DFT results

compound & symmetry & case & functional & remark & substitution energy E$_{sub}$ [eV] \\
\hline
VSe & Cmcm, No. 63 & Au-on-vanadium substitution, 1 out of 16 & PET-OMat-S (machine-learned potential) & doubtful & 1.36 \\
NbPtSi & Pnma & Ir substituting for Pt, 1 in 8 & PET-OMat-S (machine-learned potential) & - & -0.12 \\
monoclinic InVO4 & C2/m & Hf substituting for In (site 2 of 2), 1 in 4 & DFT-HSE06 & doubtful: it includes the strain energy of another functional's geometry & -4.95 \\
ordered Ta$_{2.5}$Nb$_{0.5}$Rh & P$\bar{4}$m2, No. 115 & Ti-on-Nb substitution, 1 out of 4 & PET-OMat-S (machine-learned potential) & - & -0.22 \\
monoclinic As$_2$Te$_3$ & - & W-on-As substitution (6-fold site), 1 out of 12 & DFT-r2SCAN & doubtful: it includes the strain energy of another functional's geometry & 0.81 \\
SrPb$_2$Te$_3$ & C2/m, No. 12 & In-on-Pb substitution, 1 out of 10 & r2SCAN+rVV10 & - & 0.68 \\
GeSi13 & Cm & As substituting for Si (site 7 of 7), 1 in 65 & DFT-r2SCAN & - & 0.51 \\
CdHgZnS3 & P21 & Ag substituting for Hg, 1 in 6 & DFT-HSE06 & doubtful: it includes the strain energy of another functional's geometry & 1.53 \\
Y2Pt9Sb & P4/mmm & Zr substituting for Y, 1 in 4 & DFT-PBEsol & - & -0.33 \\
zinc-blende SiC & - & Pt-on-Si substitution, 1 out of 16 & optB88-vdW & doubtful: it includes the strain energy of another functional's geometry & 5.07 \\
α-SnS & - & Rh-on-Sn substitution, 1 out of 16 & BLYP & doubtful: it includes the strain energy of another functional's geometry & 1.81 \\
Ag$_4$Zn & C2/m, No. 12 & In-on-Zn substitution, 1 out of 7 & DFT-HSE06 & - & -0.03 \\
stannite Cu$_2$CdSnSe$_4$ & I$\bar{4}$2m, No. 121 & Ge-on-Se substitution, 1 out of 16 & DFT (LDA) & doubtful: it includes the strain energy of another functional's geometry & 1.90 \\
2H-ScCuO2 & P63/mmc & Sr substituting for Sc, 1 in 8 & r2SCAN+D3(BJ) & - & 4.25 \\
HfWSi & Pnma & Zn substituting for Si, 1 in 8 & PET-OMat-S (machine-learned potential) & - & 1.74 \\
In$_2$NP & P3m1, No. 156 & S-on-N substitution (site 1 of 3), 1 out of 9 & DFT-PBEsol & doubtful & -1.83 \\
AgGaO$_2$ & Pna2$_1$, No. 33 & Cd-on-Ga substitution, 1 out of 8 & AM05 & doubtful: it includes the strain energy of another functional's geometry & 3.33 \\
HfGeO$_4$ & P4/nbm, No. 125 & Y-on-Hf substitution, 1 out of 8 & PET-OMat-S (machine-learned potential) & - & 1.45 \\
rock-salt ScN & - & Y-on-Sc substitution, 1 out of 27 & DFT-PBEsol & - & 1.01 \\
AgAl$_3$As$_2$Te$_2$ & P$\bar{4}$m2, No. 115 & S-on-Te substitution, 1 out of 8 & r2SCAN+D3(BJ) & doubtful: it includes the strain energy of another functional's geometry & -1.08 \\
Ga7NAs6 & I-4m2 & In substituting for Ga (site 2 of 4), 1 in 14 & TM & doubtful: it includes the strain energy of another functional's geometry & 0.54 \\
Zr$_2$MoSi$_2$ & P4/mbm, No. 127 & Ga-on-Si substitution, 1 out of 12 & DFT-PBEsol & - & 0.83 \\
Ba$_3$Al$_5$ & P6$_3$/mmc, No. 194 & Ge-on-Al substitution (3-fold site), 1 out of 20 & PET-OMat-S (machine-learned potential) & - & -0.73 \\
MgLaRu$_2$Ge$_2$ & P4mm, No. 99 & Ag-on-Ru substitution, 1 out of 8 & r2SCAN+rVV10 & - & 1.58 \\